DFT results

clean (001) face of TiSi2 in the C54 structure, F atom (in C4F3; bonded to C; one of 3 alike) of reacted hexafluorobutadiene (split into C4F3 (on Si and Ti) and 3 × F (on Ti)), coverage 0.64 per nm²
functional: PBEsol ΔSCF on r2SCAN+rVV10 geometries
remark: not checked against measurements; the thin slab distorts; the surface is metastable, as it has a lower form; other products may be lower
core-level F 1s binding-energy shift (relative to F bonded to C in gaseous C4F6, a mean over 6 such atoms, after adding the adsorbate-free surface's work function): -4.35 eV

monoclinic ZrO2 (space group P21/c), F on O's site next to Mg on Zr's site, in its lowest form at each charge
functional: HSE06
remark: not checked against measurements
change in formation energy at a hydrostatic volume change of -1.5% (charge -1, Fermi level at the valence band top): 7 meV
change in formation energy at a hydrostatic volume change of +1.5% (charge -1, Fermi level at the valence band top): 9 meV
change in formation energy at -2% biaxial strain in the (001) plane (charge -1, Fermi level at the valence band top): 24 meV
change in formation energy at +2% biaxial strain in the (001) plane (charge -1, Fermi level at the valence band top): -19 meV
change in formation energy at -1% strain under uniaxial stress along [100] (charge -1, Fermi level at the valence band top): 41 meV
change in formation energy at +1% strain under uniaxial stress along [100] (charge -1, Fermi level at the valence band top): -40 meV

amorphous In-Ga-Zn oxide (In:Ga:Zn = 5:1:3), O atom (bonded to 1 Ga and 3 Zn; 2.87 Å from the defect) at interstitial H (charge +1; as a hydroxyl; nearest metals Zn at 2.3 Å, Zn at 2.4 Å, Zn at 2.6 Å, In at 2.8 Å and Zn at 3.0 Å)
functional: HSE06 on r2SCAN geometries
remark: such values missed their lab check; a learned potential made the glass
quadrupole coupling C_Q of ¹⁷O: -1.94 MHz

bcc W Σ13 (510)[001] symmetric tilt grain boundary containing N, one solute atom per 0.77 nm²
functional: PBEsol
remark: the same calculation in r2SCAN missed its lab check
segregation energy from an interstitial site in bulk W (negative if bound) (most stable site): -2.56 eV